Calculated properties

formula & system & method & d(H–Si) at the TS (bond formed) [Å] & d(Ge–Cl) at the TS (bond formed) [Å] & transition-state interatomic distance of the H–Ge bond broken in the reaction [Å] & transition-state interatomic distance of the Si–Cl bond broken in the reaction [Å] & lower bound on the TS imaginary frequency [cm⁻¹] \\
\hline
Cl-covered Si(001)-2×1, strained by −1.5% in its plane & reaction GeH4(g) + Cl* → H* + GeH3Cl(g) (exchange with a surface group; the two bonds swap partners) at a surface Si atom, in-plane supercell area 2.29 nm² & r2SCAN+rVV10 & 1.59 & 2.58 & 1.87 & 2.42 & 300 \\